Computed values

Crystal & Symmetry & System & Theory & Remark & Result \\
\hline
orthorhombic ZnAu5Pd2 & #55 & Li substitutional on Au (LiAu) (site 2 of 3), doped with 5% lithium & GAM & - & N(E) within ~0.4 eV of E_F 0.259 states/eV per atom \\
Sr2CuO2ClBr & I4mm & (100) surface, 7.9 Å film & MACE-MPA-0 (machine-learned potential) & - & γ_surf 0.63 J/m2 \\
YBiO4 & P2/c & - & r2SCAN & doubtful & hole effective mass m_h* harmonically averaged over directions 2.467 m₀ \\
monoclinic AuRbCsP & #11 & Ba substitutional on Rb (BaRb), sublattice concentration 1/8 & HSE06 & doubtful & substitutional energy 0.14 eV \\
NbZrHfS6 & - & neutral antisite Nb on the Zr sublattice (NbZr) in a sheet, 36-atom simulation cell, with respect to the elemental phases & LDA & doubtful: it includes the strain energy of another functional's geometry & defect formation energy 1.72 eV \\
orthorhombic RhAsS & #29 & Ir substitutional on Rh (IrRh), sublattice concentration 1/8 & HSE06 & doubtful: it includes the strain energy of another functional's geometry & substitutional energy 0.20 eV \\
trigonal PtSn2Zr2S10 & #164 & neutral Li interstitial (Li_i), 45 atoms/cell & rVV10 & doubtful & computed largest eigenvalue gap in the neighborhood of the Fermi level 0.279 eV \\
(100)-oriented tetragonal InPtRhSc surface & #119 & t_film = 12.8 Å & HSE12s & doubtful: it includes the strain energy of another functional's geometry & γ_surf 1.61 J/m2 \\